Compound  Symmetry  System  Method  Remark  Result
Ca2O2Cl3  C2/m  -  PBEsol  -  Debye temperature ΘD from the average sound velocity 235.4 K
Ga5InSr3Ba2  P-6m2, hexagonal  neutral point defect V_Ba, 33 atoms per supercell  r²SCAN  -  average outward breathing displacement of the defect's nearest neighbours -0.061 angstrom; maximum host-atom displacement 0.510 angstrom
Sn2Cd6TeSSe6  Amm2  -  HSE06  doubtful: it includes the strain energy of another functional's geometry  heat of formation -0.51 eV atom⁻¹
CdAs2  I4122, tetragonal  point defect In_As, 1 in every 16 substituted  SCAN+rVV10  doubtful: it includes the strain energy of another functional's geometry  substitution energy 1.62 eV